the study of adsorption in HSE06+D4 (starting from r²SCAN's structures) predicts that the (10-110) facet of Ti5CN4 (R-3m) has a hydrogen adsorption energy E_ads at the HSE06-D4 level of 0.09 eV, a chlorine adsorption energy E_ads at the HSE06-D4 level of -1.77 eV and a difference in adsorption energies ΔE_ads(H) − ΔE_ads(Cl) from D4-corrected HSE06 of 1.86 eV. r2SCAN meta-GGA gives LiMg2AlTeSe2S (R-3m) a heat of formation of -1.24 eV/atom. r2SCAN meta-GGA predicts that the (001) facet of K2Cu2TiS4 (P4_2/mcm) has a surface energy of 0.34 J/m2. r2SCAN meta-GGA predicts that the (10-10) facet of 4H-SrMnO3 (P6_3/mmc) has an ionization energy of 4.50 eV. G0W0 with spin-orbit coupling gives 2H-WSe2 (P63/mmc) a theoretical electronic band gap of 1.39 eV. Experimentally, it has a band gap of 1.2 eV (n-type). r2SCAN meta-GGA predicts that Si39C41 (I-4) has a heat of formation of -0.25 eV/atom. r2SCAN meta-GGA gives the (0001) surface of MnCo2Ni2Al5 (R-3m) a surface energy of 1.85 J/m2. RPBE predicts that the (210) surface of Mn2P (Pnma) has a RPBE molecular adsorption energy of N2 of -0.58 eV. r²SCAN+rVV10 predicts that Be3PON3 (Cmc2_1) has a calculated density of 3.19 g/cm³, an energy relative to competing phases of 14 meV atom⁻¹ and a cohesive energy per atom of 5.72 eV/atom. r2SCAN meta-GGA predicts that Pd2AlO6 (Cmmm) has a heat of formation of -1.11 eV/atom. HSE06 hybrid DFT gives Ba3BiO5 (P4/m) a theoretical minimum vertical gap between the valence and conduction bands of 1.17 eV and a bandgap calculated with spin–orbit coupling (SOC) of 0.25 eV. r²SCAN+rVV10 gives PbSnNb2S4 (P-3m1) a calculated density of 6.24 g/cm³, an energy relative to competing phases of 0 meV atom⁻¹, a cohesive energy per atom of 5.09 eV/atom and an electronic DOS g(EF) of 0.27 per eV per atom. r2SCAN meta-GGA gives BaCaZn (Cmcm) a net magnetization of 0.00 μB/atom. r2SCAN meta-GGA predicts that Ba2BiGaO6 (Fm-3m) has a heat of formation of -2.16 eV/atom. r2SCAN meta-GGA predicts that FeNi2Zn (I4/mmm) has a V/N of 11.4 Å^3/atom. r2SCAN meta-GGA gives the (001) facet of Cu2ZnGeO4 (P2/c) an ionization energy of 4.91 eV. r²SCAN+rVV10 predicts that CdI2-type MnO2 has a net magnetization of 0.00 μB/atom. r2SCAN meta-GGA predicts that Lu2RuAl (P4/mmm) has a bulk modulus K of 95 GPa. r²SCAN+D4 gives AuTiTe4 (P2_1/m) a theoretical electronic band gap of 0.00 eV. r2SCAN meta-GGA predicts that the (01-11) facet of Sc2O (P-3m1) (remark: on (01−11), next to Sc) has an activation barrier Ea for H2(ads) dissociation calculated with the r2SCAN functional of 0.09 eV, a r2SCAN transition-state energy for H2 dissociation of -0.04 eV and a H2 dissociated-state energy with the fragments next to each other (r2SCAN meta-GGA) of -1.07 eV. r2SCAN meta-GGA predicts that the (010) facet of CsCdAl2As3 (Ama2) has an ionization energy of 2.97 eV. r2SCAN meta-GGA gives TiV2W4Tl (I4/mmm) a calculated density of 13.59 g/cm³, an energy relative to competing phases of 60 meV atom⁻¹, a cohesive energy per atom of 6.02 eV/atom and an electronic DOS g(EF) of 0.55 per eV per atom. r2SCAN meta-GGA predicts that Zn(OH)F (Pnma) has a bulk modulus K of 80 GPa. r2SCAN meta-GGA predicts that Y6Pd16In7 (Fm-3m) has a shear modulus of 37 GPa and an elastic modulus of 100 GPa. r2SCAN meta-GGA predicts that a neutral O monovacancy (V_O) in NaBTeO5 (Pna2_1) has a change in net spin moment caused by a single vacancy of 0.00 μ_B. r²SCAN+rVV10 gives the (102) facet of B2AsP (I-42d) a surface energy of 2.04 J/m2. HSE06 hybrid DFT predicts that CdZn3CrON4 (P1) has a theoretical minimum vertical gap between the valence and conduction bands of 2.41 eV. HSE06+D3 predicts that Pb2Sb3O9Br (P-3) has a theoretical electronic band gap of 2.92 eV. r2SCAN meta-GGA predicts that the (010) facet of Cr2Mn2SiB4 (Immm) has a vacuum work function of 4.80 eV. r2SCAN meta-GGA predicts that a neutral Si monovacancy (V_Si) in Si33C31 (Pm) (at the Si-rich extreme) has a defect formation energy of 0.15 eV. HSE06 hybrid DFT predicts that KLiCuPO4 (P2_1) has a V/N of 13.5 Å^3/atom. r²SCAN+rVV10 predicts that Ga2GeSiSe2 (R-3m) has a heat of formation of -0.44 eV/atom.